First-principles data

When a 5-atom Nb cluster on the bare RuAl(110) surface (lowest heaped or upright form) is calculated with PBEsol, the shortest Nb-Nb distance in the cluster is 2.62 angstrom, the d_min(Ru_surf) is 2.48 angstrom, the Q_Bader of the cluster is 1.11 e, the ms of the cluster (Hirshfeld, net) is 0.0 μB and the adhesion energy relative to the free cluster frozen in its supported geometry (positive = bound) is 17.18 eV. When a Ga atom (neighbours O at 1.78, 1.86 and 1.89 Å; H at 1.53 Å; nearest metal Zn at 3.21 Å; 1.53 Å from the defect) at an O vacancy holding one H (charge -1; as H on metal; the missing O was bonded to 3 Ga; nearest metals Ga at 1.6 Å, Ga at 1.7 Å, Ga at 2.1 Å, Ga at 3.4 Å and Ga at 3.5 Å) in In-Ga-Zn oxide (amorphous, 1:4:1 metal atomic ratio) is calculated with HSE06 on r2SCAN geometries (remark: such values missed their lab check; a learned potential made the glass; metals trap two of the electrons, and in HSE06 such forms are almost never as stable as charge +1), the ⁷¹Ga NMR quadrupolar coupling parameter C_Q is -28.9 MHz and the ηQ is 0.67. We ran HSE06 on the Hf_Al–Sc_Al pair in aluminium nitride (AlN) (in its lowest form at each charge) (remark: not checked against measurements) and found that its hydrostatic strain-induced shift in formation energy for charge state q = 0 at ΔV/V = -1.5% is 335 meV, its hydrostatic strain-induced shift in formation energy for charge state q = 0 at ΔV/V = +1.5% is -325 meV, its formation enthalpy change of the defect in charge state 0 with -2% equibiaxial strain in the (001) plane is 701 meV, its formation enthalpy change of the defect in charge state 0 with +2% equibiaxial strain in the (001) plane is -758 meV, its formation energy at -1% strain under [100] uniaxial stress relative to the unstrained crystal, charge state 0, energetically most favourable orientation is 109 meV and its formation energy at +1% strain under [100] uniaxial stress relative to the unstrained crystal, charge state 0, energetically most favourable orientation is -146 meV. When MgZnO2 (Pmc21) with Cl on 3.12% of the O sites (1.3×10²¹ cm⁻³) (ordered alloy, periodic array of neutral dopants, site beside 2 Mg and 2 Zn, at the undoped r2SCAN lattice, site symmetry m, no spin-orbit coupling) is calculated with HSE06 on r2SCAN geometries (remark: not checked against measurements; another form is close in energy, and other methods may prefer it), the number of conduction electrons per impurity atom is 1.